amorphous In-Ga-Zn oxide (In:Ga:Zn = 2:1:1), O atom (neighbours In at 2.02 Å (which has 5 O), In at 2.14 Å (6 O), In at 2.14 Å (6 O)), defect-free, quenched sample 2 / LAK ΔSCF on r2SCAN geometries (remark: not checked against measurements; a learned potential made the glass) / core-electron binding energy shift ΔCEBE of O 1s from the O mean in the defect-free film -0.51 eV
InGaZnO4 (indium gallium zinc oxide) [P2/m, no. 10], Si(Ga)-V(Ga), Ga and Zn ordered in rows, charge -2, atom: O with 1 Si at 1.60 Å and 2 Zn at 1.95 to 2.15 Å, 1.6 Å from the defect / r2SCAN ΔSCF (remark: such values missed their lab check) / ΔEB(O 1s) relative to the same site in the perfect lattice -0.72 eV / O 1s core-level binding energy shift relative to the average over O sites in the perfect crystal -0.45 eV / initial-state O 1s binding-energy shift with respect to the corresponding site in the pristine crystal -1.23 eV / screening contribution to the O 1s binding-energy shift with respect to the corresponding site in the pristine crystal 0.51 eV
a-Si3N4 with 4.3 NH2 sites and 4.3 NH sites per nm² of surface, O atom (in C2H4O; bonded to C, and to Si of the surface) of reacted MeCHO (inserted into a surface Si-N bond), coverage = 0.86/nm2 / PBEsol ΔSCF on r2SCAN+rVV10 geometries (remark: not checked against measurements; one small patch, and a learned potential made the glass; the surface is metastable, as it has a lower form; other products may be lower) / core-level O 1s binding-energy shift (relative to O bonded to C in gaseous MeCHO) -3.12 eV
bare Mo(110), O atom (bonded to H and C, and to Mo of the surface) of intact adsorbed MeOH, coverage 0.89 per nm² / PBEsol ΔSCF on r2SCAN+rVV10 geometries (remark: not checked against measurements; at best metastable, as a reacted form is lower) / core-level O 1s binding-energy shift (relative to O bonded to H and C in gaseous MeOH, after adding the adsorbate-free surface's work function) -0.95 eV
rutile germanium oxide, As(Ge)-V(Ge), charge -3, atom: O with 2 Ge at 1.75 to 1.76 Å, 2.0 Å from the defect / r2SCAN ΔSCF (remark: such values missed their lab check) / change in oxygen 1s binding energy from its perfect-crystal value -2.64 eV / initial-state O 1s binding-energy shift with respect to the pristine crystal -2.84 eV / final-state term of the O 1s CLS (referenced to the defect-free bulk) 0.20 eV
am-Ga2O3, O atom (neighbours Ga at 1.92 Å (which has 5 O), Ga at 1.94 Å (6 O), Ga at 1.96 Å (5 O); 3.09 Å from the defect) at an O vacancy holding one H (charge +1; as H on metal; the missing O was bonded to 3 Ga; nearest metals Ga at 1.7 Å, Ga at 1.8 Å, Ga at 2.4 Å, Ga at 3.0 Å and Ga at 3.1 Å) / LAK ΔSCF on r2SCAN geometries (remark: not checked against measurements; a learned potential made the glass; includes a lasting rearrangement of the glass; without the cell's charged background, about 0.2 eV higher per unit of positive charge) / core-electron binding energy shift ΔCEBE of O 1s from the O mean in the defect-free film -1.02 eV
hydroxyl-covered monoclinic HfO2(-111) with OH densities of 2.3 nm⁻² (terminal) and 2.3 nm⁻² (bridging), O atom (bonded to H and C; donating an H bond to O) of intact adsorbed tBuCOOH, coverage = 0.76/nm2 / PBEsol ΔSCF on r2SCAN+rVV10 geometries (remark: not checked against measurements; at best metastable, as a reacted form is lower) / core-level O 1s binding-energy shift (relative to O bonded to H and C in gaseous tBuCOOH) -1.82 eV
amorphous ternary oxide containing gallium and zinc in a mole ratio of 1 to 5, O atom (neighbours Zn at 1.95 Å (which has 4 O), Zn at 1.97 Å (4 O), Zn at 1.97 Å (4 O), Zn at 2.00 Å (4 O)), defect-free, melt-quenched sample 2 / LAK ΔSCF on r2SCAN geometries (remark: not checked against measurements; a learned potential made the glass) / core-electron binding energy shift ΔCEBE of O 1s from the O mean in the defect-free film -0.28 eV
amorphous Al2O3 surface at a coverage of 7.2 OH per nm², O atom (bonded to H and Si, and to Al of the surface) of intact adsorbed SiMe3(OH), coverage = 0.90/nm2 / r2SCAN ΔSCF on r2SCAN+rVV10 geometries (remark: not checked against measurements; one small patch, and a learned potential made the glass; the surface is metastable, as it has a lower form) / core-level O 1s binding-energy shift (relative to O bonded to H and Si in gaseous SiMe3(OH)) 0.95 eV / initial-state part of the O 1s shift (relative to O bonded to H and Si in gaseous SiMe3(OH)) 2.05 eV / final-state (screening) part of the O 1s shift (relative to O bonded to H and Si in gaseous SiMe3(OH)) -1.10 eV
alpha-quartz silicon dioxide [P3_221, no. 154], Ge(Si), charge 0, atom: O with 1 Si at 1.62 Å and 1 Ge at 1.73 Å, 1.7 Å from the defect / PBEsol ΔSCF on r2SCAN geometries (remark: such values missed their lab check) / change in oxygen 1s binding energy from its perfect-crystal value -0.15 eV
HfO2/Si(001) stack, O atom (bonded to 3 Hf at 1.99 to 2.32 Å; 3.3 Å from the defect's centre; 3.0 Å into the amorphous HfO2 from the interface) at an O vacancy (charge +2; 4.2 Å into the amorphous HfO2 from the interface) in a stack / PBEsol ΔSCF on HSE06 geometries (remark: atoms' shifts narrowly missed their lab check; one small model of the interface; includes a wider rearrangement of the stack; atoms move off their sites; the defect has rebonded away from its first site; not converged with the cell's size) / O 1s CLS vs. mean BE inside defect-free a-HfO2 0.81 eV / O 1s initial-state shift with respect to the average binding energy in the interior of the amorphous HfO2 without the defect 0.93 eV / O 1s final-state shift, referenced to the mean peak position in the interior of the pristine amorphous HfO2 -0.12 eV
amorphous Al2O3 on amorphous In3GaZn2O8, O atom (bonded to 1 H at 0.98 Å, 1 Al at 2.01 Å and 1 In at 2.12 Å; bonded to the added H; 0.7 Å into the amorphous In3GaZn2O8 from the interface) at an O vacancy with added 2 H (charge +2; 2.0 Å into the amorphous In3GaZn2O8 from the interface) in a stack / HSE06 ΔSCF (remark: atoms' shifts narrowly missed their lab check; one small model of the interface; includes a wider rearrangement of the stack; the passivant doesn't stay bonded at the defect) / O 1s CLS vs. mean BE inside defect-free a-In3GaZn2O8 1.54 eV
Al2O3 film on the GaN(0001) substrate, O atom (bonded to 2 Al at 1.69 to 1.71 Å with an angle of 98°; 2.9 Å from the defect's centre; 5.1 Å into the amorphous Al2O3 from the interface at the Ga face (0001) of GaN) at an O vacancy (charge +2; 4.8 Å into the amorphous Al2O3 from the interface at the Ga face (0001) of GaN) in a stack / HSE06 ΔSCF (remark: atoms' shifts narrowly missed their lab check; one small model of the interface; the glass has partly ordered; includes a wider rearrangement of the stack) / O 1s binding energy shift with respect to the same atom without the defect -0.43 eV
amorphous ternary oxide containing indium and gallium in a mole ratio of 1 to 1, O atom (neighbours In at 2.14 Å (which has 5 O), In at 2.19 Å (6 O), In at 2.23 Å (6 O), In at 2.26 Å (6 O); 2.36 Å from the defect) at an O vacancy (charge +2; the missing O was bonded to 2 In and 1 Ga; nearest metals In at 2.1 Å, Ga at 2.5 Å, In at 2.6 Å, In at 3.2 Å and In at 3.3 Å) / LAK ΔSCF on r2SCAN geometries (remark: not checked against measurements; a learned potential made the glass; includes a lasting rearrangement of the glass; without the cell's charged background, about 0.2 eV higher per unit of positive charge) / core-electron binding energy shift ΔCEBE of O 1s from the O mean in the defect-free film 0.43 eV
structural model 2 of the SiO2 film on Si3N4, O atom (bonded to 2 Si at 1.62 to 1.63 Å with an angle of 128°; 5.8 Å into the amorphous SiO2 from the interface) in a stack / r2SCAN ΔSCF on HSE06 geometries (remark: atoms' shifts narrowly missed their lab check; one small model of the interface) / O 1s CLS vs. mean BE inside a-SiO2 -0.14 eV
H/Si(111) (1 ML, one H on each top Si), O atom (in C5H9O2; bonded to H and C; donating an H bond to O) of reacted acetylacetone (enol) (turned into C5H9O2 (with H from the slab, on Si)), coverage = 0.87/nm2 / PBEsol ΔSCF on r2SCAN+rVV10 geometries (remark: not checked against measurements; other products may be lower) / core-level O 1s binding-energy shift (relative to O bonded to H and C in gaseous Hacac) -1.35 eV
adsorbate-free Al (111) facet, O atom (bonded to 2 O, and to Al of the surface) of intact adsorbed O3, coverage = 0.91/nm2 / PBEsol ΔSCF on r2SCAN+rVV10 geometries (remark: not checked against measurements; at best metastable, as a reacted form is lower) / core-level O 1s binding-energy shift (relative to O bonded to 2 O in gaseous O3, after adding the adsorbate-free surface's work function) -9.65 eV
cassiterite (stannic oxide), Si(Sn), charge 0, atom: O with 1 Si at 1.88 Å and 2 Sn at 2.11 Å, 1.9 Å from the defect / r2SCAN ΔSCF (remark: such values missed their lab check) / change in oxygen 1s binding energy from its perfect-crystal value -0.12 eV / initial-state O 1s binding-energy shift with respect to the pristine crystal -0.13 eV / final-state term of the O 1s CLS (referenced to the defect-free bulk) 0.01 eV
Ru(0001) slab with an ordered (2×2) overlayer of O adatoms in threefold hcp positions (¼ monolayer), O atom (bonded to O, and to 2 Ru of the surface) of intact adsorbed O2, coverage = 0.99/nm2 / PBEsol ΔSCF on r2SCAN+rVV10 geometries (remark: not checked against measurements; at best metastable, as a reacted form is lower) / O 1s binding energy shift relative to O bonded to 2 H in gas-phase H2O, with the work function of the adsorbate-free surface added -3.15 eV
non-crystalline In–Ga–Zn oxide with [In]:[Ga]:[Zn] = 5:1:3, O atom (neighbours Ga at 1.89 Å (which has 4 O), Zn at 2.02 Å (4 O), In at 2.24 Å (6 O), In at 2.35 Å (5 O); 3.54 Å from the defect) at an O vacancy holding one H (charge +1; as H on metal; the missing O was bonded to 3 In and 1 Zn; nearest metals Zn at 1.6 Å, In at 2.1 Å, In at 2.6 Å, Zn at 3.0 Å and In at 3.0 Å) / HSE06 ΔSCF on r2SCAN geometries (remark: not checked against measurements; a learned potential made the glass; without the cell's charged background, about 0.2 eV higher per unit of positive charge) / core-electron binding energy shift ΔCEBE of O 1s from the O mean in the defect-free film 0.08 eV
non-crystalline ZrO2 layer over a non-crystalline Al2O3 underlayer, O atom (bonded to 3 Al at 1.75 to 1.98 Å; 4.5 Å from the defect's centre; 1.9 Å into the amorphous Al2O3 from the interface) at an O vacancy (charge 0; 0.6 Å into the amorphous ZrO2 from the interface) in a stack / HSE06 ΔSCF (remark: atoms' shifts narrowly missed their lab check; one small model of the interface) / O 1s binding energy shift with respect to the same atom without the defect -0.03 eV
bixbyite indium sesquioxide, C(O)-H(i), charge +1, atom: O with 1 C at 1.50 Å and 2 In at 2.19 to 2.21 Å, 1.5 Å from the defect / PBEsol ΔSCF on r2SCAN geometries (remark: such values missed their lab check) / change in oxygen 1s binding energy from its perfect-crystal value 1.29 eV
adsorbate-free Cu (111) facet, O atom (bonded to O, and to 2 Cu of the surface; one of 2 alike) of intact adsorbed O2, coverage = 1.14/nm2 / r2SCAN ΔSCF on r2SCAN+rVV10 geometries (remark: not checked against measurements) / O 1s binding energy shift relative to O bonded to 2 H in gas-phase H2O, with the work function of the adsorbate-free surface added -4.84 eV / initial-state O 1s CLS vs O bonded to 2 H in H2O(g), after adding Φ of the adsorbate-free surface 1.42 eV / screening contribution to the O 1s binding energy shift with respect to O bound to 2 H in gaseous H2O, with the work function of the adsorbate-free surface added -6.26 eV
non-crystalline In–Ga–Zn oxide with [In]:[Ga]:[Zn] = 4:2:3, O atom (of a hydroxyl; neighbours In at 2.24 Å (which has 5 O), In at 2.26 Å (6 O), In at 2.32 Å (6 O); H at 0.984 Å; 0.98 Å from the defect) at interstitial H (charge -1; as a hydroxyl; nearest metals In at 2.3 Å, Zn at 2.5 Å, In at 2.6 Å, Zn at 2.8 Å and In at 2.9 Å) / HSE06 ΔSCF on r2SCAN geometries (remark: a learned potential made the glass; metals trap two of the electrons, and in HSE06 such forms are almost never as stable as charge +1; includes a lasting rearrangement of the glass; without the cell's charged background, about 0.2 eV higher per unit of positive charge) / core-electron binding energy shift ΔCEBE of O 1s from the O mean in the defect-free film 1.14 eV
amorphous In-Ga-Zn oxide (In:Ga:Zn = 3:1:1), O atom (of a hydroxyl; neighbours In at 2.27 Å (which has 6 O), In at 2.28 Å (6 O), In at 2.62 Å (6 O); H at 0.972 Å; 0.97 Å from the defect) at interstitial H (charge +1; as a hydroxyl; nearest metals In at 2.6 Å, In at 2.6 Å, In at 3.0 Å, Ga at 3.2 Å and In at 3.8 Å) / HSE06 ΔSCF on r2SCAN geometries (remark: a learned potential made the glass; without the cell's charged background, about 0.2 eV higher per unit of positive charge) / core-electron binding energy shift ΔCEBE of O 1s from the O mean in the defect-free film 1.75 eV
non-crystalline Al2O3 layer over a non-crystalline InGaZnO4 underlayer, O atom (bonded to 1 Al at 1.80 Å, 1 Ga at 1.83 Å and 1 In at 2.14 Å; 2.6 Å from the defect's centre; 0.4 Å into the amorphous Al2O3 from the interface) at an O vacancy with added F (charge +1; 2.3 Å into the amorphous Al2O3 from the interface) in a stack / HSE06 ΔSCF (remark: atoms' shifts narrowly missed their lab check; one small model of the interface) / O 1s binding energy shift with respect to the same atom without the defect 0.47 eV
non-crystalline Al2O3 layer over a non-crystalline SiO2 underlayer, O atom (bonded to 1 Si at 1.77 Å and 2 Al at 1.89 to 1.92 Å; 1.7 Å from the defect's centre; 0.4 Å into the amorphous SiO2 from the interface) at an O vacancy (charge +2; 1.2 Å into the amorphous Al2O3 from the interface) in a stack / HSE06 ΔSCF (remark: atoms' shifts narrowly missed their lab check; one small model of the interface; includes a wider rearrangement of the stack; includes this model's interface dipole) / O 1s CLS vs. mean BE inside defect-free a-Al2O3 2.99 eV
clean RuAl(110) surface, O atom (bonded to C, and to Al and Ru of the surface) of intact adsorbed CF3COOH, coverage = 1.00/nm2 / PBEsol ΔSCF on r2SCAN+rVV10 geometries (remark: not checked against measurements) / ΔBE(O 1s) vs. O bonded to C in CF3COOH(g) (adsorbate-free surface work function Φ added) -3.13 eV
β-Ga2O3(-201) capped with amorphous Al2O3, O atom (bonded to 3 Al at 1.77 to 1.93 Å; 3.1 Å from the defect's centre; 3.2 Å into the amorphous Al2O3 from the interface) at an O vacancy with added F (charge +1; 0.9 Å into the amorphous Al2O3 from the interface) in a stack / HSE06 ΔSCF (remark: atoms' shifts narrowly missed their lab check; one small model of the interface; the glass has partly ordered; includes this model's interface dipole) / core-level O 1s binding-energy shift (relative to the mean line inside the β-Ga2O3 without the defect) 0.56 eV
o-phase Hf0.5Zr0.5O2(100) on an amorphous SiO2 layer, O atom (bonded to 2 Hf at 2.03 to 2.17 Å and 1 Zr at 2.16 Å; 5.7 Å into the orthorhombic Hf0.5Zr0.5O2 from the interface) in a stack / HSE06 ΔSCF (remark: atoms' shifts narrowly missed their lab check; one small model of the interface; the alloy is an ordered stand-in) / O 1s photoelectron peak shift in binding energy, zeroed at the mean line within the orthorhombic Hf0.5Zr0.5O2 film -0.23 eV
amorphous In-Ga-Zn oxide (In:Ga:Zn = 1:1:4), O atom (neighbours Ga at 1.86 Å (which has 4 O), Ga at 1.87 Å (4 O), Zn at 1.89 Å (4 O)), defect-free, quenched sample 3 / HSE06 ΔSCF on r2SCAN geometries (remark: not checked against measurements; a learned potential made the glass) / core-electron binding energy shift ΔCEBE of O 1s from the O mean in the defect-free film 0.81 eV
monoclinic zirconium oxide, Cd(Zr), charge 0, atom: O with 1 O at 1.48 Å and 2 Zr at 2.13 to 2.31 Å, 3.1 Å from the defect / HSE06 ΔSCF on r2SCAN geometries (remark: such values missed their lab check) / ΔEB(O 1s) relative to the same site in the perfect lattice 2.98 eV / O 1s core-level binding energy shift relative to the average over O sites in the perfect crystal 2.73 eV